{"formula": "amorphous In-Ga oxide (In:Ga = 3:1)", "case": "O atom (bonded to 4 In at 2.10 to 2.28 Å), defect-free, quenched sample 6", "xc": "LAK on r2SCAN geometries", "remark": "such values missed their lab check; a learned potential made the glass", "¹⁷O NMR quadrupolar coupling parameter C_Q [MHz]": 2.56}
{"formula": "amorphous In-Ga-Zn-O (In:Ga:Zn = 1:1:2)", "case": "O atom (bonded to 2 In, 1 Ga and 1 Zn; 2.49 Å from the defect) at an O vacancy holding two H (charge 0; as two H on metals; the missing O was bonded to 1 In, 1 Ga and 2 Zn; nearest metals In at 2.1 Å, Zn at 2.1 Å, Zn at 2.1 Å, Ga at 2.5 Å and Zn at 3.4 Å)", "xc": "LAK on r2SCAN geometries", "remark": "such values missed their lab check; a learned potential made the glass; the sign means little, as η is near 1", "¹⁷O NMR quadrupolar coupling parameter C_Q [MHz]": 2.81}
{"formula": "amorphous In-Zn oxide (In:Zn = 2:1)", "case": "O atom (bonded to 2 In and 2 Zn at 1.97 to 2.23 Å), defect-free, quenched sample 3", "xc": "r2SCAN with semicore states", "remark": "such values missed their lab check; a learned potential made the glass", "¹⁷O NMR quadrupolar coupling parameter C_Q [MHz]": -0.75}
{"formula": "amorphous In-Ga-Zn-O (In:Ga:Zn = 3:1:2)", "case": "O atom (bonded to 1 In and 2 Ga; 2.75 Å from the defect) at an O vacancy holding two H (charge 0; as two H on metals; the missing O was bonded to 4 In; nearest metals In at 2.1 Å, In at 2.2 Å, In at 2.5 Å, In at 2.5 Å and Ga at 3.6 Å)", "xc": "LAK on r2SCAN geometries", "remark": "such values missed their lab check; a learned potential made the glass", "¹⁷O NMR quadrupolar coupling parameter C_Q [MHz]": 5.27}
{"formula": "amorphous InGaZnO4 generated with a cooling rate of 3 K/ps", "case": "O atom (bonded to 3 In; 3.23 Å from the defect) at interstitial H (charge +1; as a hydroxyl; nearest metals Ga at 2.4 Å, Zn at 2.5 Å, In at 2.6 Å, In at 3.1 Å and Zn at 3.1 Å)", "xc": "HSE06 on r2SCAN geometries", "remark": "such values missed their lab check; a learned potential made the glass", "¹⁷O NMR quadrupolar coupling parameter C_Q [MHz]": 4.90}
{"formula": "a-In-Zn-O (cation ratio In:Zn = 5:1)", "case": "O atom (bonded to 4 In; 3.22 Å from the defect) at an O vacancy holding one H (charge -1; as H on metal; the missing O was bonded to 3 In; nearest metals In at 1.7 Å, In at 1.9 Å, In at 2.3 Å, Zn at 3.0 Å and In at 3.8 Å)", "xc": "HSE06 on r2SCAN geometries", "remark": "such values missed their lab check; a learned potential made the glass; it may ionize in a larger cell; metals trap two of the electrons, and in HSE06 such forms are almost never as stable as charge +1", "¹⁷O NMR quadrupolar coupling parameter C_Q [MHz]": 1.51}
{"formula": "amorphous In-Zn oxide (In:Zn = 1:3)", "case": "O atom (bonded to 2 In and 2 Zn; 3.14 Å from the defect) at an O vacancy holding two H (charge +2; as one H on metal and a hydroxyl; the missing O was bonded to 3 In and 1 Zn; nearest metals Zn at 1.7 Å, In at 2.0 Å, In at 2.6 Å, In at 3.0 Å and In at 3.6 Å)", "xc": "HSE06 on r2SCAN geometries", "remark": "such values missed their lab check; a learned potential made the glass", "¹⁷O NMR quadrupolar coupling parameter C_Q [MHz]": 2.69}
{"formula": "a-Ga-Zn-O (cation ratio Ga:Zn = 5:1)", "case": "O atom (bonded to 3 Ga at 1.84 to 2.00 Å), defect-free, melt-quenched sample 5", "xc": "LAK on r2SCAN geometries", "remark": "such values missed their lab check; a learned potential made the glass", "¹⁷O NMR quadrupolar coupling parameter C_Q [MHz]": 5.24}